Calculated properties

Ni (space group Fm-3m, cubic), P interstitial, ferromagnetic, most stable site, P next to 6 Ni | RPBE | minimum P-Ni distance: 2.06 Å | shortest distance from P to any Ni site of the undistorted host lattice: 1.78 Å
P substituting for Si at the (111) twin boundary in MnP-type NiSi, 2.63 solute atoms per nm² | r²SCAN | shortest P–Ni interatomic distance: 2.20 Å | shortest P–Si interatomic distance: 2.20 Å | net atomic charge of the P solute from Bader analysis: -0.80 e | expansion normal to the boundary relative to the clean boundary: -0.02 Å